DFT results

compound, space group, case, method, distance from Se to its farthest first-shell neighbor [Å], mean ε_trans [%]
Mo4SeTe7, Pm, +1% uniaxial strain along [100], PBE+D3(BJ), 2.521, -0.361